Calculations on a neutral vacant Ru site (VRu) (site 3 of 7) in Ti3Ta2Nb2Ru7 intermetallic (space group Pm, no. 6) (28-atom supercell, elemental reference states) with r2SCAN+SOC (remark: doubtful: it includes the strain energy of another functional's geometry) yield a formation enthalpy of 2.38 eV. Calculations on a neutral vacant O site (VO) (next to 1 Ru and 1 Ta) in barium tantalum ruthenium oxide Ba2TaRuO6 (space group P4/mmm, no. 123) (30-atom supercell, elemental reference states) with hybrid DFT (HSE06) (remark: doubtful: it includes the strain energy of another functional's geometry) yield a formation enthalpy of 4.36 eV. Calculations on neutral Cu on the La site (CuLa) in lanthanum palladium copper arsenide La2PdCu3As4 (space group P-4m2, no. 115) (30-atom supercell, elemental reference states) with hybrid DFT (HSE06) (remark: doubtful: it includes the strain energy of another functional's geometry) yield a formation enthalpy of 5.05 eV. Calculations on a neutral vacant Si site (VSi) in ordered Ni2Ge0.5Si0.5 (space group P4mm, no. 99) (24-atom supercell, elemental reference states) with rSCAN (remark: doubtful: it includes the strain energy of another functional's geometry) yield a formation enthalpy of 3.18 eV.